DFT results

Within HSE06, an erbium-on-magnesium substitution in LiNbO3-type magnesium titanate (1 in every 8 substituted) is found to have a theoretical energy gap between occupied and unoccupied states of 0.449 eV, a total spin moment per cell of 2 μ_B and a maximum local spin moment of 2.472 μ_B.
Hf6Ti6Al3In (Fmm2, orthorhombic) was studied in PET-OMAD-S (machine-learned potential), where its transverse wave speed cT in a polycrystalline solid equals 2.442 km/s and its elastic-constant Debye temperature TD equals 306.6 K.